Computed values

We ran DD-PBE0 on HSE06 geometries on Ge on Al's site next to Hf on Al's site in alpha-Al2O3 (R-3c) (charge +1, spin 1/2, about C3 symmetry, nucleus: Al with 6 O at 1.81 to 2.03 Å, 3.77 Å from the atom with the most spin, mean of 3 alike) (remark: this charge is never the stable one; the isotropic part lacks core polarization) and found that its isotropic ²⁷Al HFCC is 7.09 MHz and its axial part b of the aluminum-27 hyperfine interaction (A∥ = A_iso + 2b) is 0.89 MHz. We ran HSE06 on a pair made of a N monovacancy and substitutional Zn on the Al site in wurtzite AlN (charge -1, spin 1/2, about Cs symmetry, nucleus: Al with 4 N at 1.87 to 1.89 Å, 3.05 Å from the atom with the most spin) (remark: the isotropic part lacks core polarization) and found that its isotropic ²⁷Al HFCC is 16.2 MHz and its axial part b of the aluminum-27 hyperfine interaction (A∥ = A_iso + 2b) is 1.34 MHz.